Calculated properties

compound	system	method	remark	result
Ag_3 cluster on the clean RuO$_{2}$(110) surface	minimum-energy configuration found, non-reacted with the surface	PBEsol	the same calculation in r2SCAN+rVV10 missed its lab check; the slab's magnetism may be an artefact	energy gain per atom on clustering of isolated adatoms (positive if clustering is favourable) 0.65 eV; ΔE for detaching one adatom to infinite separation on the surface 0.80 eV; E$_{f}$/atom, referenced to the bulk metal 0.80 eV; E$_{b}$ = (E$_{slab}$ + n E$_{atom}$ − E$_{cluster}$/slab)/n 2.29 eV
In_3 cluster on TiN(111) with NH at 100% of the next-layer N sites	minimum-energy configuration found, non-reacted with the surface	RPBE	the same calculation in r2SCAN+rVV10 missed its lab check; an idealized termination	energy gain per atom on clustering of isolated adatoms (positive if clustering is favourable) -0.17 eV; ΔE for detaching one adatom to infinite separation on the surface -0.26 eV; E$_{b}$ = (E$_{slab}$ + n E$_{atom}$ − E$_{cluster}$/slab)/n 1.00 eV
a 4-atom Ir cluster on Si(111), with one CH3 on each top Si atom	lowest form found, unreacted with the surface	PBEsol	the same calculation in r2SCAN+rVV10 missed its lab check; may include a change of the surface itself; an atom lies within the surface; includes the cost of raising sunken adatoms to the surface; rests on an intact structure that is metastable against reacting with the surface	energy gain per atom on clustering of isolated adatoms (positive if clustering is favourable) -2.32 eV; ΔE for detaching one adatom to infinite separation on the surface -0.64 eV
Re_4 on hydroxylated α-Al$_{2}$O$_{3}$(0001) (15.3 bridging OH nm⁻²)	minimum-energy configuration found, non-reacted with the surface	HSE06+D3(BJ)//r2SCAN+rVV10	the same calculation in r2SCAN+rVV10 missed its lab check; the flat form isn't level	energy gain per atom on clustering of isolated adatoms (positive if clustering is favourable) 2.41 eV; E$_{b}$ = (E$_{slab}$ + n E$_{atom}$ − E$_{cluster}$/slab)/n 3.23 eV; dissociation energy into adsorbed 2-atom and 2-atom clusters 4.61 eV
5-atom iron nucleus on the surface of monolayer WS$_{2}$	minimum-energy configuration found, non-reacted with the surface	r2SCAN+rVV10	this method missed its lab check	energy gain per atom on clustering of isolated adatoms (positive if clustering is favourable) 1.02 eV; ΔE for detaching one adatom to infinite separation on the surface 1.55 eV; E$_{f}$/atom, referenced to the bulk metal 2.22 eV; E$_{b}$ = (E$_{slab}$ + n E$_{atom}$ − E$_{cluster}$/slab)/n 2.67 eV
4-atom tantalum cluster supported on bare β-Si$_{3}$N$_{4}$(0001)	minimum-energy configuration found, non-reacted with the surface	r2SCAN+rVV10	this method missed its lab check; an atom lies within the surface; the intact adatom is only metastable; rests on an intact structure that is metastable against reacting with the surface; the surface is metastable, as it has a lower form	energy gain per atom on clustering of isolated adatoms (positive if clustering is favourable) -0.68 eV; ΔE for detaching one adatom to infinite separation on the surface -0.72 eV